| formula | system | functional | remark | result |
|---|---|---|---|---|
| nitrogen interstitial close to the SiO2/Si3N4 interface | site in a-SiO2 at 1.2 Å from interface no. 1, bound to 1 N in the +3 state and to 3 Si in the -3 state | HSE06 | one site in one model; a metastable level; includes a wider rearrangement of the stack; the defect moves or rebonds away from this site; its depth differs with its charge; this method missed its lab check | Et − Ev (-1/-2), a-Si3N4 3.68 eV; depth of the (-1/-2) defect level below the conduction band edge of amorphous Si3N4 0.76 eV; Et − Ev (-1/-2), a-SiO2 6.10 eV; depth of the (-1/-2) defect level below the conduction band edge of amorphous SiO2 1.37 eV |
| the reaction Ni(Me-amd)2* + O* → Ni(CH3NC(CH3)NCH2)(Me-amd)* + OH* on Ni(111) | Me-amd: N,N'-dimethylacetamidinate | RPBE//rev-vdW-DF2 | this method puts whole depositions too far uphill | reaction energy for separately adsorbed reactants and products 0.13 eV |